Calculated properties

Compound	Symmetry	System	Functional	Remark	Energy of substitution [eV]
rhombohedral ordered Ge$_{0.75}$Si$_{0.25}$	R3m, rhombohedral	Sb incorporated on the Ge sublattice (Sb$_{Ge}$) (next to 1 Ge and 3 Si), substitution level 1/21	r²SCAN	doubtful	1.11
antifluorite Rb2Te	Fm-3m	Se substituting for Te, 1 in 8	PW91	doubtful: it includes the strain energy of another functional's geometry	-0.23
GeSe2	-	Zr substituting for Ge in a sheet, 1 in 12	LDA	-	-3.16
orthorhombic In$_{3}$PAs$_{2}$	Pmm2, orthorhombic	Se incorporated on the P sublattice (Se$_{P}$), substitution level 1/4	SCAN	doubtful: it includes the strain energy of another functional's geometry	0.01